Calculated properties

Ru at the Ga position (RuGa) in hexagonal gallium nitride (charge +2, spin 1/2, about Cs symmetry, nucleus: Ru with 4 N at 1.88 to 1.93 Å, part of the defect and with the most spin) was studied in HSE06 (remark: transition-metal guests' couplings missed their lab check; the orbital term is left out, and may be large), where its ¹⁰¹Ru Fermi-contact hyperfine parameter equals 53.4 MHz and its ¹⁰¹Ru anisotropic hyperfine constant b (A∥ = a + 2b) equals -29.7 MHz.